compound, theory, remark, formation enthalpy [eV/atom]
M'-lutetium orthotantalate, optPBE-vdW, doubtful: it includes the strain energy of another functional's geometry, -3.47